Calculated properties

PBEsol on HSE06 geometries run on beta-Ga2O3 in C2/m, Be on Ga's site next to Zr on Ga's site, charge +1, spin 1/2, on the Ga site with 4 O at a mean 1.84 Å and the Ga site with 6 O at a mean 2.00 Å, about C1 symmetry, nucleus: Ga with 6 O at 1.92 to 2.11 Å, 2.11 Å from the atom with the most spin (remark: the isotropic part lacks core polarization) finished: isotropic ⁶⁹Ga hyperfine coupling a = -50.4 MHz, axial ⁶⁹Ga hyperfine coupling b (A∥ = a + 2b) = -0.90 MHz
DD-PBE0 on HSE06 geometries run on hexagonal gallium mononitride, Li_{Ga}–Fe_{Ga} center, charge 0, spin 5/2, about C1 symmetry, nucleus: Ga with 4 N at 1.93 to 1.95 Å, 4.51 Å from the atom with the most spin (remark: the ground state is unsure; may be spin-contaminated; the isotropic part lacks core polarization) finished: isotropic ⁶⁹Ga hyperfine coupling a = -20.1 MHz, axial ⁶⁹Ga hyperfine coupling b (A∥ = a + 2b) = 0.34 MHz
DD-PBE0 on HSE06 geometries run on ZB gallium monoarsenide, Be_{Ga}–As_{Ga} center, charge 0, spin 1/2, about Cs symmetry, nucleus: Ga with 4 As at 2.45 to 2.46 Å, 10.14 Å from the atom with the most spin (remark: the isotropic part lacks core polarization) finished: isotropic ⁶⁹Ga hyperfine coupling a = 66.4 MHz, axial ⁶⁹Ga hyperfine coupling b (A∥ = a + 2b) = 1.95 MHz